Task: estimate the r2SCAN on HSE06 geometries result for a substitutional Ru impurity at the Sn site (Ru<sub>Sn</sub>) in cassiterite (stannic oxide) (charge +1, spin 3/2, about D2h symmetry, nucleus: Sn with 6 O at 2.04 to 2.12 Å, 3.2 Å from the atom with the most spin, mean of 2 alike) (remark: the isotropic part lacks core polarization).
Answer: isotropic ¹¹⁹Sn hyperfine coupling constant A<sub>iso</sub> -160 MHz and anisotropic ¹¹⁹Sn hyperfine coupling constant b (A∥ = a + 2b) -6.01 MHz